Computed values

MoO$_{2}$(acac)2 adsorbed on Mo(321) precovered with 7.8 H per nm², 1.67 nm² cell, acac: acetylacetonate
functional: rev-vdW-DF2
d$_{min}$(Mo_ads-Mo_surf): 2.67 Å
minimum bond length from adsorbed-species oxygen to surface molybdenum: 1.99 Å
minimum bond length from adsorbed-species carbon to surface molybdenum: 2.23 Å
minimum bond length from adsorbed-species hydrogen to surface molybdenum: 2.02 Å
longest intra-adsorbate C-C bond length: 1.54 Å
longest Mo-O bond length in the adsorbate: 2.14 Å